Pb2YSbO6 [C2] by DFT (r2SCAN) -> hydrogenic donor binding energy 2.1 meV, donor Bohr radius 53.0 Å, static relative permittivity εr screening a point charge 66.9